First-principles data

r2SCAN meta-GGA predicts that Ge$_4$Si$_5$O$_{18}$ (C2) has an E$_{form}$ of -2.45 eV per atom. r2SCAN meta-GGA gives wurtzite BeTe (P6$_3$mc) an E$_{form}$ of -0.46 eV per atom. r2SCAN meta-GGA predicts that HfTi2N (Cmmm) has an E$_{form}$ of -1.12 eV per atom. r2SCAN meta-GGA predicts that the Sr-Zn compound SrZn$_5$ (P6/mmm) has an E$_{form}$ of -0.23 eV per atom.